DFT results

| formula | symmetry | system | theory | remark | maximum zone-center phonon frequency (no LO-TO splitting) [cm^-1] |
|---|---|---|---|---|---|
| SnAg₄ | C2/m | - | PET-MAD-S 1.6 (machine-learned potential) | doubtful; without LO-TO splitting | 130 |
| BiN2F5 | Immm | - | r2SCAN+D3(BJ) | doubtful: the differences between the cells may be largely numerical noise or rounding; without LO-TO splitting | 2420 |
| RbCl2F | P4/mmm | +1% uniaxial strain along [100] | HSE06 | without LO-TO splitting | 496 |
| PtCuW₂ | P4/mmm | - | SOGGA | without LO-TO splitting | 210 |